Calculated properties

With HSE06, we obtain for a (110) slab of calcium stannate (thickness ≈ 12 Å, indices referred to the ordered cell, Sr substituted for the outermost Ca) (remark: doubtful: the cells may differ in a second way, such as a distortion that only some of them made, so their differences needn't come from the stated change) an electron affinity of 2.74 eV. Calculations on the (11$\bar{2}$0) facet of MnPbTeO$_6$ (P312, No. 149) (thickness t = 5.1 Å) with r2SCAN+rVV10 (remark: not the ground state) yield an electron affinity of 5.19 eV. With r²SCAN, we obtain for the (0 0 1) facet of lanthanum tantalate (I4$_1$/a, No. 88) (thickness t = 11.5 Å) an electron affinity of 2.36 eV. Calculations on the (1 0 0) facet of In$_2$PSb (Ima2, No. 46) (thickness t = 10.9 Å) with HISS+SOC yield an electron affinity of 3.96 eV. With r²SCAN, we obtain for the (11-20) surface of Mg2Cd3SSe4 (R3m) (4.2 Å film) an electron affinity of 3.47 eV. Calculations on the (1 1 0) facet of PdCrO$_4$ (I4$_1$md, No. 109) (thickness t = 8.9 Å) with HSE06 (remark: doubtful) yield an electron affinity of 6.63 eV. Calculations on the (1 0 0) facet of SrCu$_2$SiS$_4$ (I$\bar{4}$2m, No. 121) (thickness t = 6.1 Å) with SG4 yield an electron affinity of 3.24 eV. With PBEsol, we obtain for the (11-20) surface of AgBr3 (R-3m) (4.2 Å film) an electron affinity of 5.15 eV. Calculations on the (0 1 0) facet of SrCa$_4$O$_5$ (C2/m, No. 12) (thickness t = 5.1 Å) with r2SCAN+D3(BJ)-ATM yield an electron affinity of 1.46 eV. Calculations on the (100) surface of Cs2PtH4 (P42/mnm) (6.1 Å film) with r²SCAN yield an electron affinity of 0.84 eV. Calculations on the (10$\bar{1}$0) facet of SnSiGe$_2$ (P$\bar{3}$m1, No. 164) (H-terminated 14.3 Å slab) with HSE06 yield an electron affinity of 3.84 eV. With HSE06, we obtain for an As$_{\mathrm{S}}$ center (next to 1 Mo and 2 W) in a sheet of WMoS$_2$Te$_2$ (1-in-12 replacement) (remark: doubtful) an electron affinity of 4.28 eV. With r2SCAN+D3(BJ), we obtain for the (010) surface of Ca2MgO3 (Immm) (11.6 Å film) an electron affinity of 0.89 eV. Calculations on a neutral Pd$_{\mathrm{Cl}}$ center in a sheet of palladium(II) chloride (36-atom host supercell) with r2SCAN+rVV10 (remark: doubtful) yield an electron affinity of 5.89 eV. Calculations on a neutral V$_{\mathrm{Ge}}$ center in a sheet of copper germanate (30-atom host supercell) with r²SCAN (remark: not the ground state; doubtful) yield an electron affinity of 6.53 eV. With r²SCAN, we obtain for the (101) surface of SnGe4 (I41/a) (9.9 Å film, hydrogen-capped) an electron affinity of 3.52 eV. With HISS+SOC, we obtain for the (0 1 0) facet of BaLaAgS$_3$ (P2$_1$/m, No. 11) (thickness t = 6.4 Å) an electron affinity of 2.46 eV. Calculations on the (1 1 0) facet of NaAuC$_2$ (P4/mmm, No. 123) (thickness t = 13.1 Å) with PBEsol yield an electron affinity of 4.22 eV. With PBEsol, we obtain for the (11-20) surface of InAl3P2As2 (R3m) (6.0 Å film) an electron affinity of 5.03 eV. Calculations on the (0 1 0) facet of MgZn$_3$SSe$_3$ (Cm, No. 8) (thickness t = 4.0 Å) with PBEsol yield an electron affinity of 3.25 eV. With PBEsol+D3, we obtain for a nanosheet of In$_3$Ga$_5$Se$_4$S$_4$ (Pm, No. 6) (1 ML) (remark: doubtful) an electron affinity of 4.03 eV. With LDA, we obtain for the (100) surface of Al5PSb4 (I-4) (19.0 Å film) an electron affinity of 4.57 eV. With PBEsol, we obtain for the (11$\bar{2}$0) facet of Li$_2$BaSrSb$_2$ (P$\bar{3}$m1, No. 164) (thickness t = 4.8 Å) an electron affinity of 2.37 eV. Calculations on the (010) surface of BiIn3Se6 (P21/m) (4.1 Å film) with r²SCAN yield an electron affinity of 4.06 eV.